Formula & System & Theory & Remark & Result & measured \\
\hline
layered hexagonal (held flat) AlN with La on 16.7% of the cation sites & clamped to the wurtzite phase's (0001) plane at +1% biaxial strain, one quasi-random Al40La8N48 cell & PBEsol & the same calculation in HSE06 missed its lab check & theoretical band-gap energy (counting any defect levels) 2.0 eV & - \\
rutile-phase TiO$_2$ with 1 substitutional Sn on the Ti sublattice per 8-formula-unit supercell & (101)-oriented film, in-plane lattice constants fixed to those of IrO$_2$, space group P-1 & DD-PBE0 on r2SCAN+rVV10 geometries & not checked against measurements; for one orientation of the dopants & theoretical band-gap energy 3.2 eV & - \\
SnS-structured SnS in the monolayer limit & biaxial strain of +1%, optimized from a polar starting geometry & r2SCAN+rVV10 & not checked against measurements & theoretical band-gap energy 1.9 eV & - \\
tetragonal (P42/nmc) ZrO2 with Ti on 3.12% of the cation sites & stress-free, one quasi-random Zr31TiO64 cell & LDA & not checked against measurements & theoretical band-gap energy (counting any defect levels) 3.5 eV & - \\
Sc- and Ta-codoped o-Hf$_{0.5}$Zr$_{0.5}$O$_2$ (Pca2₁), Sc at 6.25% and Ta at 6.25% of the cation sublattice & zero stress, one Hf$_{14}$Zr$_{14}$Sc$_2$Ta$_2$O$_{64}$ special quasirandom structure (SQS) & HSE06 on r2SCAN+rVV10 geometries & not checked against measurements & theoretical band-gap energy (counting any defect levels) 5.3 eV & - \\
wurtzite GaN co-doped with Mg (4.17% of cation sites) and Ti (4.17% of cation sites) & zero stress, one Ga$_{44}$Mg$_2$Ti$_2$N$_{48}$ special quasirandom structure (SQS) & r2SCAN & the same calculation in HSE06 missed its lab check & theoretical band-gap energy (counting any defect levels) 2.5 eV & - \\
anatase TiO$_2$ supercell of 8 formula units with 1 Mg and 1 W substituting for Ti & minimum-energy configuration among those examined, no residual stress, sp. gr. P-42m & HSE06 on r2SCAN+rVV10 geometries & not checked against measurements & theoretical band-gap energy 3.7 eV & - \\
orthorhombic (oIII, Pca2_1) Hf$_{0.25}$Zr$_{0.75}$O$_2$ with 1.56% of its oxygen sites left vacant without charge compensation & zero stress, one Zr$_{24}$Hf$_8$O$_{63}$ special quasirandom structure (SQS) & r2SCAN+rVV10 & not checked against measurements & theoretical band-gap energy (counting any defect levels) 1.7 eV & - \\
lanthanum-doped ZrO$_2$ in the polar Pca2_1 phase, La on 12.5% of cation sites with compensating V_O on 3.12% of O sites & (001) film, 0% biaxial strain, one Zr$_{28}$La$_4$O$_{62}$ SQS & HSE06 on r2SCAN+rVV10 geometries & not checked against measurements; the polar phase is strongly distorted & theoretical band-gap energy (counting any defect levels) 5.2 eV & - \\
Ga:Hf$_{0.5}$Zr$_{0.5}$O$_2$ in the antipolar Pbca phase, 6.25 cation% Ga, with compensating V_O on 1.56% of O sites & epitaxially strained to the (001) plane of the polar phase at -3% biaxial strain, in its own lowest-energy orientation, single Hf$_{15}$Zr$_{15}$Ga$_2$O$_{63}$ SQS & PBEsol & not checked against measurements & theoretical band-gap energy (counting any defect levels) 3.6 eV & - \\
(Mg, Zr) co-doped layered hexagonal AlN with 25% Mg and 25% Zr on the cation sites, layers held flat & zero stress, one Al$_{24}$Mg$_{12}$Zr$_{12}$N$_{48}$ special quasirandom structure (SQS) & HSE06 on r2SCAN+rVV10 geometries & this method missed its lab check & theoretical band-gap energy (counting any defect levels) 2.0 eV & - \\
barium-doped HfO$_2$ in the polar Pca2_1 phase, Ba on 9.38% of cation sites with compensating V_O on 4.69% of O sites & zero stress, one Hf$_{29}$Ba$_3$O$_{61}$ special quasirandom structure (SQS) & HSE06 on r2SCAN+rVV10 geometries & not checked against measurements; a more distorted form of the stress-free polar phase is lower & theoretical band-gap energy (counting any defect levels) 5.1 eV & - \\
orthorhombic GaNdO$_3$ & - & DD-PBE0 on r2SCAN+rVV10 geometries & 4f levels left out & theoretical band-gap energy 6.0 eV & band gap = 3.8 eV (single crystal) \\
Ruddlesden-Popper-type Ca$_3$Ti$_2$O$_7$ & (001) film at 0% biaxial strain, space group Cmc21 & DD-PBE0 on r2SCAN+rVV10 geometries & not checked against measurements & theoretical band-gap energy 4.2 eV & - \\
polar orthorhombic (Pca21) HfO2 with Yb on 6.25% of the cation sites and compensating vacancies on 1.56% of the O sites & stress-free, one quasi-random Hf30Yb2O63 cell, uniform polarization reversal with oxygen crossing the cation planes, through Pbcm & HSE06 on r2SCAN+rVV10 geometries & 4f levels left out & theoretical band-gap energy (at the transition state) 4.7 eV & - \\
polar orthorhombic (Pca21) Hf0.5Zr0.5O2 with uncompensated vacancies on 1.56% of the O sites & clamped to the polar phase's (001) plane at -2% biaxial strain, in its own lowest orientation, one quasi-random Hf16Zr16O63 cell & HSE06 on r2SCAN+rVV10 geometries & not checked against measurements & theoretical band-gap energy (counting any defect levels) 2.4 eV & - \\